Calculated properties

Q: What does PBEsol give for orthorhombic MnFeW2Si4 in Pmm2 (1/1 superlattice)?
A: The density is 9.421 g/cm³, the mean distance to the nearest neighbour is 2.395 Å, the lattice constant a is 3.062 Å, the lattice constant b is 3.930 Å, the lattice constant c is 8.652 Å and the mean distance from Mn to its 7 nearest neighbours is 2.482 Å.